Computed values

| compound | space group | system | method | remark | result |
|---|---|---|---|---|---|
| SrSiV2O8 | P-3 | neutral Cu interstitial, 36-atom cell | LDA+U | - | net spin moment of the cell 0.998 μB; largest spin moment on one atom 0.337 μB |
| orthorhombic VCo₅ | Cmmm | - | MEAM (force field) | - | lowest optical phonon at the zone centre (negative if imaginary) 155.3 cm⁻¹ |
| Al4NAsBiSb | Pm | - | r2SCAN | - | formation energy -0.34 eV per atom |
| cubic Ba₂MgPtO₆ | Fm3̄m | Sn substituting for Mg, 1 in 4 | HSE06 | doubtful: the cells may be in different spin or electronic states, so their differences needn't come from the stated change | substitution energy -1.17 eV |
| trigonal Ta₂W₉Mo(101̄0) | P3̄m1 | 7.8 Å film | r2SCAN+D3(BJ)-ATM | - | work function 4.26 eV |
| tetragonal Ba₂RhPdGa | P4/nmm | neutral Pd-on-Ga antisite, 30-atom cell, from the pure elements | LDA | doubtful: it includes the strain energy of another functional's geometry | formation energy 1.59 eV |
| Nb3WMo6 | P21/m | (010) surface, 9.0 Å film | r2SCAN | - | density of states within about 0.2 eV of the Fermi level 0.736 states/eV per atom |
| monoclinic Sr₅N₂S₂(110) | C2/m | 13.4 Å film | HISS | - | theoretical band gap 1.83 eV |
| hexagonal Ba₂Pt₃Zn₆ | P6̄2m | - | PBEsol | - | formation energy -0.42 eV per atom |
| Ba2NH | R3m | neutral Ba vacancy (site 1 of 2), 28-atom cell, from the pure elements | r2SCAN | - | formation energy 3.84 eV |
| tetragonal MoPt₃Cu₂ | P4/mmm | - | PBEsol | without LO-TO splitting | highest zone-center phonon 239 cm⁻¹ |
| monoclinic Pd₂InSb(100) | P2₁/c | 7.9 Å film | HSE06 | doubtful: it includes the strain energy of another functional's geometry | surface energy 1.09 J/m² |